formula & space group & system & theory & remark & harmonic mean of the directional hole effective masses [m_e] \\
\hline
GeSi$_{11}$ & Cm & - & r2SCAN & - & 0.207 \\
Y$_{4}$GaN$_{5}$ & R$\bar{3}$m & - & LDA & - & 0.499 \\
Cs2I6KSc & Fm-3m, #225 & - & PBE & doubtful & 1.299 \\
GaTaC$_{2}$ & P6$_{3}$mc & - & PBEsol & - & 0.975 \\
Sr$_{2}$CaZr$_{3}$O$_{9}$ & P4/mmm & at 4.5 GPa & PBEsol & doubtful & 1.230 \\
HfWO$_{5}$ & Pmn2$_{1}$ & - & LDA & doubtful & 1.197 \\
Sr$_{2}$TiHfO$_{6}$ & P4/mmm & - & PBEsol & doubtful & 1.347 \\
Bi$_{2}$SeTe$_{2}$ & - & 2D sheet & PBE & - & 0.735 \\